DFT results

* substitutional chlorine impurity (Cl_O) in low-density (5.24 g cm⁻³) amorphous InGaZnO4, at an O site originally bonded to Ga at 1.82 Å, Ga at 1.89 Å, Zn at 2.03 Å: HSE06 (relaxed in HSE06) (remark: a learned potential made the glass; not checked against measurements; one site in one model) reaction energy of filling the O vacancy (negative if favourable) (from ½Cl2, charge 0 when empty and +1 when filled, Fermi level at the conduction band minimum) -2.77 eV, reaction energy of filling the O vacancy (negative if favourable) (from ½Cl2, charge +2 when empty and +1 when filled, Fermi level at the conduction band minimum) -2.39 eV